- amorphous SiO2 with 4.1 OH per nm², reaction [C4H12NSi]* + Mo(cht)(CO)3 → [C4H12NSi]Mo(cht)(CO)2* + CO (Mo(cht)(CO)3 = tricarbonyl(cycloheptatriene)molybdenum) at a full inhibitor layer of bis(dimethylamino)dimethylsilane (bound by SiMe2(NMe2)2 + H* → SiC4H12N* + C2H7N; 2.1 per nm²), 1.45 nm² cell, gas at 10 Pa: transition-state theory on HSE06-D3(BJ)//r²SCAN+rVV10 (remark: not checked against measurements; from a constrained structure, not a true saddle; one patch of a glass that a learned potential made; the reference layer relaxed to a lower form; the slab has a lower form; with estimated vibrations) Arrhenius activation energy for reaction from the adsorbed state (250 °C) 1.56 eV, log10 k_fwd (k_fwd in s⁻¹, adsorbed reactant) at 250 °C -2.4, log10 of the back-reaction rate constant in s⁻¹ at 250 °C 9.8, log10 of the reactive sticking coefficient at 250 °C -12.9